Simulation summary

r2SCAN gives the 193Ir Mössbauer spectrum of CuPtIrS4 [Imma] a quadrupole splitting (Ir) of -1.93 mm/s, a field gradient Vzz (Ir) of -12.4 ×10²¹ V/m² and a field gradient's asymmetry (Ir) of 0.20.
r2SCAN+rVV10 gives trigonal BiAlS$_{2}$ [P3m1, no. 156] a daylight through a 10 nm film of 41 %.
r2SCAN gives tetragonal RhIrPt$_{2}$ [P4mm, no. 99] a field gradient Vzz (Ir) of -0.97 ×10²¹ V/m², a field gradient's asymmetry (Ir) of 0.00, a quadrupole coupling size (Ir) of 19.1 MHz and a highest NQR line (Ir) of 9.54 MHz.
r2SCAN+SOC predicts that orthorhombic YFe$_{4}$Si [Cmmm, no. 65] has a magnetic anisotropy constant of 0.70 MJ/m³ and a magnetic anisotropy energy of 0.096 meV per magnetic atom.
r2SCAN with HSE06 band edges predicts that $\mathrm{B_{Hf}}$ in m-HfO$_{2}$ has a relaxation energy (electron capture at charge 0) of 1.27 eV.
HSE06 with a spin-orbit shift gives 1L-In2Se3-tet/1L-Bi$_{2}$Te$_{3}$ a calculated lower sheet's gap of 0.439 eV and a calculated upper sheet's gap of 1.504 eV.
r2SCAN+rVV10 shifted to the HSE06 gap gives monoclinic K$_{3}$PuBr$_{7}$ [Cm, no. 8] a refractive index at 589 nm of 1.44 and a direct absorption at 589 nm of 5.0 per μm.
r2SCAN predicts that the $\mathrm{P_{C}}$–$\mathrm{P_{C}}$ pair in diamond (C) has a binding energy (positive if they attract) (P_C(0) + P_C(+1) → P_C–P_C(+1)) of -1.12 eV.
r2SCAN gives quartz-type GeO$_{2}$ a rms displacement along one axis at 298 K (Ge) of 0.080 Å and a rms displacement along one axis at 298 K (O) of 0.107 Å.
r2SCAN gives Ir-193 Moessbauer spectrometry of tetragonal Ba$_{2}$IrAu$_{3}$Sn$_{4}$ [P$\bar{4}$m2, no. 115] a quadrupole splitting (Ir) of 0.56 mm/s, a field gradient Vzz (Ir) of 3.65 ×10²¹ V/m² and a field gradient's asymmetry (Ir) of 0.00.
r2SCAN gives Ir-193 Moessbauer spectrometry of monoclinic Mg$_{2}$RhIr [Cm, no. 8] a quadrupole splitting (Ir) of -1.64 mm/s, a field gradient Vzz (Ir) of -10.5 ×10²¹ V/m² and a field gradient's asymmetry (Ir) of 0.25.
r2SCAN gives Yb$_{3}$Si$_{5}$ on H-terminated diamond(111) an interface energy of 0.26 J/m².
r2SCAN predicts that orthorhombic CaRhIr [Imma, no. 74] has a field gradient Vzz (Ir) of -10.8 ×10²¹ V/m², a field gradient's asymmetry (Ir) of 0.29, a quadrupole coupling size (Ir) of 213 MHz and a highest NQR line (Ir) of 108 MHz.
r2SCAN predicts that Pt5GeSi [P4/mmm] has a field gradient Vzz (Si) of 0.49 ×10²¹ V/m².
r2SCAN predicts that orthorhombic IrPSe [Pbca, no. 61] has a field gradient Vzz (Ir) of 5.52 ×10²¹ V/m², a field gradient's asymmetry (Ir) of 0.65, a quadrupole coupling size (Ir) of 109 MHz and a highest NQR line (Ir) of 58.2 MHz.
r2SCAN gives ScRuIrSi2 [I-4m2] a field gradient Vzz (Si) of -0.47 ×10²¹ V/m² and a field gradient's asymmetry (Si) of 0.08.
r2SCAN with HSE06 band edges gives $\mathrm{Co_{Zn}}$ in trirutile ZnTa$_{2}$O$_{6}$ (at the allowed chemical potentials that minimize its formation energy) (remark: further charges may be stable) a formation energy with Fermi level in mid gap of 0.00 eV.
r2SCAN predicts that tetragonal Mg$_{3}$PdAu$_{4}$ [P4/mmm, no. 123] has a quadrupole coupling size (Au) of 128 MHz and a highest NQR line (Au) of 64.1 MHz.
r2SCAN+rVV10 with HSE06 band edges gives Fm$\bar{3}$m LaSe(100)/C2/c Bi$_{2}$Se$_{3}$O$_{10}$(110) (remark: this method failed a lab check: a barrier's change between two metals on one substrate) an electron barrier of 0.33 eV.
r2SCAN gives the Ir 4f core level of Sr4IrO6 [R-3c] (reference: iridium, in space group 225) a binding energy from the valence band top of 60.62 eV, a binding energy shift of -0.18 eV, an initial state part of the shift of 0.10 eV and a screening part of the shift of -0.28 eV.
r2SCAN+rVV10 predicts that the Pbcn Mo$_{2}$C(010)/Fm$\bar{3}$m Li$_{3}$Sb(111) interface (remark: this method failed a lab check: work of separation) has a work of separation of 1.89 J/m².
r2SCAN with HSE06 band edges gives $\mathrm{Sn_{Bi}}$ in monoclinic Bi$_{4}$Ti$_{3}$O$_{12}$ (2a site (0.45, 0.25, 0.74), most favorable growth conditions for the defect) a formation energy with Fermi level in mid gap of 0.67 eV.
HSE06 gives Na3Co2PdO6 [C2] a sizes of the largest moments within atomic spheres (Co) of 2.62 μB.
r2SCAN gives monoclinic K$_{4}$AmF$_{10}$ [C2/m, no. 12] an electron density of states mass of 27 m_e, an effective density of conduction states at 300 K of 3.5e+21 per cm³, a distance to the next conduction band of its spin of 0.00 eV, a hole density of states mass of 18 m_e, an effective density of valence states at 300 K of 1.8e+21 per cm³ and a distance to the next valence band of its spin of 0.52 eV.
r2SCAN with HSE06 band edges predicts that $\mathrm{Al_{Ti}}$ in tetragonal TiSnO$_{4}$ [I4$_{1}$md, no. 109] (at the allowed chemical potentials that minimize its formation energy) has a formation energy with Fermi level in mid gap of 0.54 eV.
r2SCAN gives hexagonal Pu$_{2}$N$_{2}$Se [P6$_{3}$/mmc, no. 194] a cohesive energy of 5.41 eV/atom and a density of 11.06 g/cm³.
r2SCAN+SOC predicts that orthorhombic Cr$_{3}$Mn$_{5}$ [Cmmm, no. 65] has a magnetic anisotropy constant of 0.0027 MJ/m³ and a magnetic anisotropy energy of 0.0002 meV per magnetic atom.
r2SCAN gives Y4Zn2S [C2/m] a field gradient Vzz (Zn) of -4.33 ×10²¹ V/m², a field gradient's asymmetry (Zn) of 0.86, a quadrupole coupling size (Zn) of 12.8 MHz, a highest NQR line (Zn) of 3.45 MHz, a field gradient Vzz (S) of -0.88 ×10²¹ V/m² and a field gradient's asymmetry (S) of 0.74.
r2SCAN predicts that orthorhombic YPt$_{2}$Si$_{2}$ [Fmmm, no. 69] has a field gradient Vzz (Pt) of 7.94 ×10²¹ V/m², a field gradient's asymmetry (Pt) of 0.43, a field gradient Vzz (Si) of -0.62 ×10²¹ V/m² and a field gradient's asymmetry (Si) of 0.70.
r2SCAN+SOC gives CoIr [C2/m] a magnetic anisotropy constant of 1.29 MJ/m³ and a magnetic anisotropy energy of 0.20 meV per magnetic atom.
HSE06 gives the $\mathrm{Sr_{La}}$–$\mathrm{Vac_{Al}}$ pair in rhombohedral LaAlO$_{3}$ (remark: the host may rearrange around Sr_La–v_Al(+1); a lower state of Sr_La–v_Al(+1) may be missing; the host may rearrange around v_Al(+2); a lower state of v_Al(+2) may be missing; a level of Sr_La–v_Al may be missing) a binding energy (positive if they attract) (Fermi level at the valence band's top) of 0.83 eV.
r2SCAN gives hexagonal Y$_{8}$IrIn$_{3}$ [P6$_{3}$mc, no. 186] a field gradient Vzz (Ir) of 9.38 ×10²¹ V/m², a field gradient's asymmetry (Ir) of 0.00, a quadrupole coupling size (Ir) of 185 MHz and a highest NQR line (Ir) of 92.5 MHz.